ordered InAuSb0.5AsP0.5 in Pmm2, No. 25 / DFT-PBE / density of states within about 0.2 eV of the Fermi level: 0.406 states/eV per atom
L12 Pt3Fe in Pm-3m, No. 221 / WC / density of states within about 0.2 eV of the Fermi level: 1.136 states/eV per atom / mean Fermi velocity: 3.202 10⁵ m/s / spin polarisation near the Fermi level: -36.86 % / largest spin moment on one atom: 3.198 μB; vs experiment: ordered moment 3.3 μB (Cu3Au type, for Fe, 0 K, saturation moment)
alpha-zirconium in P63/mmc, No. 194 / r²SCAN+SOC / density of states within about 0.2 eV of the Fermi level: 0.840 states/eV per atom
Sc2AlAs3 in P-6m2, No. 187 / DFT-PBE / density of states within about 0.2 eV of the Fermi level: 0.192 states/eV per atom
divanadium pentasulfide (V2S5) in I4/mmm, No. 139, at 1.5 GPa / DFT (LDA) / density of states within about 0.2 eV of the Fermi level: 0.653 states/eV per atom
palladium monosilicide (PdSi) in P213, No. 198 / revPBE / density of states within about 0.2 eV of the Fermi level: 0.318 states/eV per atom
AuAgPdSn in P3m1 / DFT-PBE / density of states within about 0.2 eV of the Fermi level: 0.429 states/eV per atom / mean Fermi velocity: 7.747 10⁵ m/s
MnFe2Pd3 in P4/mmm, +1.5% shear strain between [001] and [100] / DFT-PBE / density of states within about 0.2 eV of the Fermi level: 0.724 states/eV per atom / spin polarisation near the Fermi level: -61.33 % / largest spin moment on one atom: 3.799 μB / energy relative to the unstrained cell: 0.873 meV/atom / shear stress: 1.321 GPa
Ta2WSi6 in C222, No. 21 / DFT (LDA) / density of states within about 0.2 eV of the Fermi level: 0.294 states/eV per atom
HfNbN2 in P3m1 / LAK / density of states within about 0.2 eV of the Fermi level: 0.623 states/eV per atom / mean Fermi velocity: 2.943 10⁵ m/s
Nb4Hf2C3 in C2/m, No. 12 / DFT (r2SCAN) / density of states within about 0.2 eV of the Fermi level: 0.570 states/eV per atom
Mg4Ag3Au in Im-3m, No. 229 / rSCAN (remark: doubtful) / density of states within about 0.2 eV of the Fermi level: 0.283 states/eV per atom